DFT results

Task: estimate the r2SCAN meta-GGA result for a neutral H interstitial (H_{i}) in Sr3HfV2O9 (P-3m1, #164) (30-atom cell).
Answer: largest shift of a host atom 0.204 Å

Q: What does DFT (PBEsol) give for a Bi-for-W substitution (Bi_{W}) in WAlO4 (C2/m, #12) (1 in 8)?
A: The substitution energy is 5.25 eV.

Q: What does PET-OMAD-S (machine-learned potential) give for the (010) surface of Ag2ZnIn2S5 (Cm) (7.9 Å film)?
A: The surface energy is 0.40 J/m2.

Q: What does PET-OMAD-S (machine-learned potential) give for a neutral Ge vacancy (site 1 of 2) in Nb5SnGe2 (Fmmm) (32-atom cell, from the pure elements)?
A: The defect formation energy is 3.01 eV.